First-principles data

Crystal & Symmetry & System & Functional & Remark & Substitution energy [eV] \\
\hline
Pt₃TeS₄Se & - & P dopant on a S site (site 1 of 2) in a sheet, 1/16 substitution & MS0 & doubtful: it includes the strain energy of another functional's geometry & 1.06 \\
ordered Sn₀.₆Ge₀.₄ & F222 & Si dopant on a Sn site (site 2 of 3), 1/18 substitution & DFT (LDA) & doubtful: it includes the strain energy of another functional's geometry & 0.22 \\
Sn₂AuPd₃Sb₆ & R3̄ & Ag dopant on a Pd site, 1/6 substitution & SevenNet-l3i5 (machine-learned potential) & - & 1.27 \\
ScZr3O & R-3m & Hf substituting for Zr, 1 in 21 & DFT-r2SCAN & - & 0.18 \\
Ba2CoPtO6 & Fm-3m & Zn substituting for Co, 1 in 4 & r²SCAN+rVV10 & not the ground state; doubtful: the run may have ended in a false, metastable or unconverged electronic or spin state & -0.26 \\
Y2Sc3InN6 & P2/m & O substituting for N (next to 4 Sc and 2 Y), 1 in 12 & SOGGA & doubtful: it includes the strain energy of another functional's geometry & -2.83 \\
LaPd4Zn8 & C2/m & Ni substituting for Zn (14-fold site), 1 in 16 & DFT-PBEsol & - & 0.34 \\
IrCa₄O₆ & R3̄c & Al dopant on an Ir site, 1/4 substitution & vdW-DF-C09 & doubtful: it includes the strain energy of another functional's geometry & -5.34 \\
β-Ga₂Se₃ & - & Ir dopant on a Ga site (site 1 of 2), 1/12 substitution & r²SCAN+rVV10 & doubtful: it includes the strain energy of another functional's geometry & 3.31 \\
In₂AuBaGe & I4mm & Cd dopant on an In site, 1/10 substitution & DFT-HSE06 & doubtful & 0.15 \\
ZrBaAs₂O₈ & C2/m & Sr dopant on a Ba site, 1/4 substitution & DFT-PBEsol & - & 0.25 \\
ZnCd₂Se₃ & P3m1 & In dopant on a Cd site (site 2 of 2), 1/8 substitution & r²SCAN+D3(BJ)-ATM & - & 1.01 \\
rock salt AgBr & - & I dopant on a Br site, 1/16 substitution & MACE-MPA-0 (machine-learned potential) & - & 0.27 \\
A15 PdV₃ & - & Au dopant on a Pd site, 1/8 substitution & AM05 & doubtful: it includes the strain energy of another functional's geometry & 0.30 \\
Al₅GaAs₃Sb₃ & P3m1 & Ge dopant on an As site (next to 1 Al and 3 Ga), 1/12 substitution & DFT-HSE06 & - & 1.54 \\
Au₃Pd₃Mg & P6₃/m & Cd dopant on a Pd site, 1/12 substitution & r²SCAN+SOC & doubtful: it includes the strain energy of another functional's geometry & -0.11 \\